| formula | system | theory | remark | result |
|---|---|---|---|---|
| Si(111) with a single hydrogen atom chemisorbed on each first-layer silicon atom | etch step (*Si)3Si• + HCl(g) → (*Si)3SiCl + H(g) (the dangling bond taking Cl from HCl), 1.15 nm² surface cell | RPBE//r²SCAN+rVV10 | not checked against measurements | adsorption energy before reaction (negative if bound) -0.03 eV; reaction energy (from the separated reactants to the separated products) 0.58 eV; reaction energy (from the separated reactants to the adsorbed products, before desorption) 0.61 eV; desorption energy of the gaseous product -0.03 eV |
| α-cristobalite SiO2(101) with 4.9 single silanols per nm² | reaction O-SiH2(NEt2)* + NH3 → O-SiH2(NH2)* + HNEt2 (co-reactant's ligand exchange; following O-H* + SiH2(NEt2)2 → O-SiH2(NEt2)* + HNEt2; the grafted Si is bonded to one O of the surface), 1.63 nm² cell | HSE06-D3(BJ)//r²SCAN+rVV10 | not checked against measurements | adsorption energy before reaction (negative if bound) -0.55 eV; reaction energy (from the separated reactants to the separated products) 0.08 eV; reaction energy (from the separated reactants to the separated products, at the best site found) -0.01 eV; reaction energy (from the separated reactants to the adsorbed products, before desorption) -0.43 eV; desorption energy of the gaseous product 0.51 eV |